Simulation summary

Nb4N3 in I4/mmm, Ni migration by the vacancy mechanism, on Nb's site, paired with a vacancy of Nb, rich limits set by the pure elements or spontaneous vacancies, ignoring other compounds
functional: PBEsol on r2SCAN geometries
remark: the same calculation in r2SCAN missed its lab check; a lower path may be missing; diffusion in real samples may be far faster
activation energy of diffusion with equilibrium vacancies, Nb-rich: 5.24 eV
activation energy of diffusion with equilibrium vacancies, N-rich: 3.20 eV

polar o-Hf0.5Zr0.5O2 with 3.12% of the cations replaced by Sr and 1.56% of the O sites left vacant as compensation, film constrained in plane to the (001) net of the polar phase, biaxially strained by -1%, own lowest-energy orientation, alloy modeled by one Zr16Hf15SrO63 SQS
functional: r2SCAN meta-GGA
remark: not checked against measurements
energy above the polar Pca2_1 film: 0.0 meV per formula unit

HfN in Fm-3m, interstitial Cl, most stable site, Cl takes a site of N and pushes that atom out, Cl next to 4 N and 6 Hf, host N displaced off the lattice sites, Cl taken from HCl with release of H2
functional: PBEsol on rescaled r2SCAN geometries
remark: not checked against measurements; the small cell strains the interstitial, raising its energy
solution energy without ZPE correction: 8.42 eV
solution energy E_sol with r²SCAN ZPE: 8.44 eV

MoP (molybdenum monophosphide) in P-6m2, hexagonal, Cl trapped at a vacancy of Mo, Cl coordinated by 2 Mo and 6 P
functional: r2SCAN meta-GGA
q_Bader(Cl): -0.55 e
V_Bader(Cl): 14.6 Å^3

initially clean Al(100) after adsorption of 3.1 N atoms per nm², 1.27 nm² surface cell
functional: r2SCAN+rVV10
remark: a rebuilt layer, which a real surface needn't reach
N_broken (back bonds, per cell): 10

amorphous GeO2 network, reaction Ge-O + HCl → Ge-Cl + H-O of one molecule with one Ge-O bond, at a single typical bond 1.74 Å long, where the attacked germanium has 4 Ge–O bonds and the leaving oxygen has 2 O–Ge bonds 126° apart, ahead of the molecule's arrival
functional: r2SCAN+rVV10
remark: a learned potential made the glass
net charge on the attacked Ge by Bader partitioning: 2.50 e
Bader charge on the leaving O atom: -1.25 e

4H-carborundum in P63mc, hexagonal, Ge-O pair (Ge(Si)–O(C)), 4H polytype, charge +1, spin 1/2, on the hexagonal site of C and the quasi-cubic site of Si, about Cs symmetry, nucleus: Si with 4 C at 1.87 to 1.89 Å, 3.09 Å from the atom with the most spin, mean of 2 alike
functional: r2SCAN on HSE06 geometries
remark: the isotropic part lacks core polarization
isotropic part of the ²⁹Si hyperfine tensor: -19.4 MHz
anisotropic ²⁹Si hyperfine constant b (A∥ = a + 2b): -0.98 MHz

zinc-blende ZnS(110), with one H2S for each top Zn, a third of them split into SH and H, reaction S-H* + InMe3 → S-InMe2* + CH4 (first ligand exchange), 1.22 nm² cell
functional: ωB97M-V//r2SCAN+rVV10
remark: r2SCAN+rVV10 missed its lab check on barriers
activation energy from the adsorbed state: 0.46 eV
transition state energy with respect to the isolated reactants: -0.50 eV
reverse reaction barrier relative to the adsorbed product state: 2.37 eV
Ea,overall incl. desorption (largest energy increase from any state to a later one): 0.46 eV